DFT results

When Rh<sub>2</sub>Ru (#71) is calculated with DFT (PBEsol), the ΔE<sub>f</sub> is 0.0 eV/atom.
When WMo<sub>2</sub>AlC<sub>2</sub> (#194) is calculated with DFT (LDA) (remark: doubtful: it includes the strain energy of another functional's geometry), the ΔE<sub>f</sub> is -0.1 eV/atom.